1. Ru(CO)3 adsorbed on Ru(0001) precovered with 12.6 O per nm², 1.59 nm² cell: r²SCAN+rVV10//rev-vdW-DF2 (remark: the same calculation in rev-vdW-DF2 missed its lab check on clean surfaces) E_f (vs. Ru(s), CH₄(g), H₂O(g), H₂(g)) 5.84 eV
2. CH₂C(O)O adsorbed on the Co(0001) surface: RPBE//rev-vdW-DF2 (remark: the same calculation in rev-vdW-DF2 missed its lab check) E_form (ref. CH₄(g), H₂O(g), H₂(g)) 3.88 eV
3. CH₃N(CH₂)CH₃ adsorbed on the Ni(111) surface: r²SCAN+rVV10//rev-vdW-DF2 (remark: the same calculation in rev-vdW-DF2 missed its lab check) E_form (ref. CH₄(g), NH₃(g), H₂(g)) 2.22 eV
4. cyclo-[CH(SiI₂)CHCHCHCH] on Si-terminated Mo₃Si(110): r²SCAN+rVV10//rev-vdW-DF2 (remark: the same calculation in rev-vdW-DF2 missed its lab check) formation energy relative to HI(g), SiH₄(g), CH₄(g) and H₂(g) 2.61 eV
5. nitrogen vacancy near the interface of silicon (001) with Si₃N₄, 0.3 Å into a-Si₃N₄ from interface 1, 3 Si neighbors, E_F = E_VBM(Si), N₂ molecule reference: HISS (remark: one site in one model; a nearby site is lower; a lower state of another sort isn't counted; not checked against measurements) defect formation energy in charge state +1 3.34 eV
6. adsorbed CHCHCHCC on β-phase Mo₂N(001) with a mixed Mo–N termination: r²SCAN+rVV10//rev-vdW-DF2 (remark: the same calculation in rev-vdW-DF2 missed its lab check) ΔE_form (ref. CH₄(g) and H₂(g)) 5.11 eV
7. Cl on O's site in amorphous InGaZnO4 of low density (5.53 g/cm³), at an O site originally bonded to Ga at 1.81 Å, Ga at 1.90 Å, In at 2.14 Å, Fermi level at the conduction band minimum, against ½Cl2 and ½O2: HISS (remark: a learned potential made the glass; not checked against measurements; one site in one model; the ion has left its site, so it's more like an interstitial near a neutral vacancy) formation energy in charge state -1 2.24 eV
8. CHCHCHCHCHCH adsorbed on Rh(111): rev-vdW-DF2 (remark: this method missed its lab check) ΔE_form (ref. CH₄(g) and H₂(g)) 4.81 eV
9. atomic H on Cl-precovered Mo(321) (9.0 Cl/nm²), A = 1.11 nm²: r²SCAN+rVV10//rev-vdW-DF2 (remark: the same calculation in rev-vdW-DF2 missed its lab check on clean surfaces) ΔE_f (vs. H₂(g)) -0.53 eV, ΔE_ads relative to the clean surface (positive = weaker adsorption) 0.36 eV
10. an O vacancy holding one H in amorphous Ga-Zn oxide (Ga:Zn = 1:5), mean over 6 sites with 1 Ga + 3 Zn around the site, Fermi level at the conduction band minimum, against ½O2 and ½H2: hybrid DFT (HSE06) (remark: a learned potential made the glass; not checked against measurements; some of its traps are shallow in r2SCAN, and may ionise in a larger cell) formation energy in charge state -1 4.32 eV
11. interstitial F in amorphous In-Ga-Zn oxide (In:Ga:Zn = 1:4:1), at a site where it rests at charge -1 as a fluoride ion, with F bonded to Zn at 2.06 Å, Zn at 2.14 Å, In at 2.20 Å, Fermi level at the conduction band minimum, against ½F2: DD-PBE0 (remark: a learned potential made the glass; not checked against measurements; one site in one model) formation energy in charge state -1 -3.80 eV
12. a-In-Ga-O (In:Ga = 1:1) containing an O_i defect, where, in charge state 0, a peroxide bond joins an O bound to Ga (1.90 Å) and In (2.18, 2.53 Å) with an O bound to In (2.13, 2.43 Å), E_F at the conduction band bottom, referenced to half the energy of O₂: HSE06 (relaxed in HSE06) (remark: a learned potential made the glass; not checked against measurements, and a related check on crystals missed; one site in one model) formation energy in charge state 0 1.13 eV, formation energy in charge state -1 0.36 eV, formation energy in charge state -2 -0.84 eV
13. CH3C(CH)NCHC adsorbed on Si-terminated CoSi2(111): r²SCAN+rVV10//rev-vdW-DF2 (remark: the same calculation in rev-vdW-DF2 missed its lab check) E_form (ref. CH₄(g), NH₃(g), H₂(g)) 6.42 eV
14. H interstitial defect in the vicinity of the nitrided SiO₂/4H-SiC{0001} polar-face interface, 3.5 Å into the amorphous SiO2 from interface 1, the Si face, (0001), of 4H-SiC against nitrided SiO2, bonded to 1 C at charge +1, bonded to 1 Si at charge -1, Fermi level at the VBM of 4H-SiC, against H2 molecules: DFT (r2SCAN) (remark: one site in one model; not checked against measurements) defect formation energy in charge state 0 2.27 eV
15. O interstitial near the interface of noncrystalline SiO₂ on noncrystalline InGaZnO₄ (model 2), 1.1 Å into the amorphous InGaZnO4 from interface 2, bonded to 2 In + 1 Zn at charge +2, bonded to 2 In + 1 Zn at charge -2, Fermi level at the VBM of amorphous InGaZnO4, against O2 molecules: DFT (r2SCAN) (remark: one site in one model; not converged with the cell's size; not checked against measurements) defect formation energy in charge state -1 1.74 eV, defect formation energy in charge state -2 2.21 eV
16. O_i in amorphous Ga₂O₃, peroxide configuration when the defect charge is 0, one O coordinated to Ga at 1.88 and 2.08 Å, the other to Ga at 1.88 and 2.01 Å, Fermi energy at the conduction band edge, relative to ½O₂: hybrid DFT (HSE06) (remark: a learned potential made the glass; not checked against measurements, and a related check on crystals missed; one site in one model) formation energy in charge state 0 1.15 eV, formation energy in charge state -2 -2.67 eV